Q: What does r2SCAN+rVV10 give for the reaction O-H* + MoCl5 → O-MoCl4* + HCl at a full inhibitor layer of butyltrihydroxysilane (bound by Si(nBu)(OH)3 + H* → SiC4H11O2* + H2O; 2.8 per nm²) on amorphous SiO2 with 4.1 OH/nm² (surface cell area 1.45 nm²) (remark: one patch of a glass that a learned potential made; the slab has a lower form)?
A: The Bader atomic charge of the O atom taking part in the reaction, at the transition state is -1.37 e, the Bader atomic charge of the H atom taking part in the reaction, at the transition state is 0.50 e, the Bader atomic charge of the Mo atom taking part in the reaction, at the transition state is 2.18 e and the Bader atomic charge of the Cl atom taking part in the reaction, at the transition state is -0.46 e.